{"compound": "PtPdSi2", "space_group": "P21/m", "system": "neutral Pd-on-Si antisite (site 2 of 2), under -3% of biaxial strain in the (010) plane (on the ordered crystal's own axes), 32-atom cell", "method": "GGA-PBEsol", "average outward displacement of the defect's nearest neighbors [Å]": 0.059, "maximum displacement of a host atom from its unrelaxed position [Å]": 0.280}
{"compound": "ordered Zr0.5Ti0.5O2", "space_group": "#119", "system": "neutral V_{Zr} defect, +1.6% biaxial strain in the (001) plane, 30-atom supercell", "method": "GGA-PBE", "average outward displacement of the defect's nearest neighbors [Å]": 0.174, "maximum displacement of a host atom from its unrelaxed position [Å]": 0.392}
{"compound": "YScInN3", "space_group": "#107", "system": "neutral V_{Sc} defect, 30-site supercell", "method": "GGA-PBEsol", "average outward displacement of the defect's nearest neighbors [Å]": 0.235, "maximum displacement of a host atom from its unrelaxed position [Å]": 0.369}
{"compound": "HfZr3S2Se6", "space_group": "Pm", "system": "neutral Se vacancy (site 1 of 6), 24-atom cell", "method": "PBE+D3(BJ)", "average outward displacement of the defect's nearest neighbors [Å]": 0.046, "maximum displacement of a host atom from its unrelaxed position [Å]": 0.095}
{"compound": "ordered KMg0.5Zn0.5F3", "space_group": "#225", "system": "neutral V_{K} defect, 30-site supercell", "method": "GGA-PBE", "average outward displacement of the defect's nearest neighbors [Å]": 0.062, "maximum displacement of a host atom from its unrelaxed position [Å]": 0.097}
{"compound": "Si7Ge", "space_group": "P-43m", "system": "neutral Si vacancy (next to 4 Si), 32-atom cell", "method": "r²SCAN", "average outward displacement of the defect's nearest neighbors [Å]": -0.269, "maximum displacement of a host atom from its unrelaxed position [Å]": 0.428}
{"compound": "Sc4In2AlN7", "space_group": "#160", "system": "neutral In_{Sc} defect (site 2 of 4), 42-site supercell", "method": "GGA-PBE", "average outward displacement of the defect's nearest neighbors [Å]": 0.061, "maximum displacement of a host atom from its unrelaxed position [Å]": 0.083}
{"compound": "laitakarite (Bi4Se3)", "system": "neutral Se_{Bi} defect (next to 3 Bi and 3 Se), 28-site supercell", "method": "PBE+D3(BJ)", "average outward displacement of the defect's nearest neighbors [Å]": -0.001, "maximum displacement of a host atom from its unrelaxed position [Å]": 0.072}
{"compound": "ordered SrZr0.5Ti0.5O3", "space_group": "#87", "system": "neutral V_{Sr} defect, 30-site supercell", "method": "GGA-PBEsol", "average outward displacement of the defect's nearest neighbors [Å]": 0.071, "maximum displacement of a host atom from its unrelaxed position [Å]": 0.296}
{"compound": "PtNiCuAl3", "space_group": "#99", "system": "neutral V_{Pt} defect, 24-site supercell", "method": "r²SCAN", "remark": "doubtful: the result may have an error that comes from the set-up or the analysis", "average outward displacement of the defect's nearest neighbors [Å]": -0.058}
{"compound": "α-GeTe", "system": "neutral Ge_{Te} defect, 32-site supercell", "method": "GGA-PBE", "average outward displacement of the defect's nearest neighbors [Å]": -0.317, "maximum displacement of a host atom from its unrelaxed position [Å]": 0.326}
{"compound": "rhombohedral LiNbO3", "space_group": "#161", "system": "neutral V_{Nb} defect, 40-site supercell", "method": "GGA-PBEsol", "average outward displacement of the defect's nearest neighbors [Å]": 0.311, "maximum displacement of a host atom from its unrelaxed position [Å]": 0.640}
{"compound": "YbTlSSe", "space_group": "#160", "system": "neutral Yb_{Tl} defect, 28-site supercell", "method": "GGA-PBEsol", "average outward displacement of the defect's nearest neighbors [Å]": -0.180, "maximum displacement of a host atom from its unrelaxed position [Å]": 0.195}
{"compound": "Si6CGe5", "space_group": "#156", "system": "neutral V_{Ge} defect (site 4 of 5), 36-site supercell", "method": "GGA-PBE", "average outward displacement of the defect's nearest neighbors [Å]": -0.661, "maximum displacement of a host atom from its unrelaxed position [Å]": 2.469}
{"compound": "Hf3SSe2Te3", "space_group": "#156", "system": "neutral Se_{S} defect, 36-site supercell", "method": "r2SCAN+D3(BJ)", "average outward displacement of the defect's nearest neighbors [Å]": 0.039, "maximum displacement of a host atom from its unrelaxed position [Å]": 0.044}
{"compound": "TaWCN", "space_group": "#25", "system": "neutral V_{N} defect, 32-site supercell", "method": "GGA-PBE", "average outward displacement of the defect's nearest neighbors [Å]": 0.008, "maximum displacement of a host atom from its unrelaxed position [Å]": 0.027}